| Formula | System | Method | Remark | Result |
|---|---|---|---|---|
| GaAs (F-43m) with O on 1.56% of the As sites (3.4×10²⁰ cm⁻³) | periodic array of neutral dopants, at the undoped r2SCAN lattice, no spin-orbit coupling | LAK on r²SCAN geometries | not checked against measurements; the conduction band edge is ill-defined | shift of the lowest split CBM level upon doping -0.979 eV; spectral weight of the lowest level of the split conduction band edge 22 %; ΔE<sub>C</sub> on doping, 2nd-lowest sublevel of the split edge 0.121 eV; spectral weight of the second-lowest level of the split conduction band edge 67 % |
| the reaction CH3OH* + Cl* → CH3O* + HCl* on W(110) | - | rev-vdW-DF2 | not checked against measurements | reaction energy with each species adsorbed separately 0.89 eV |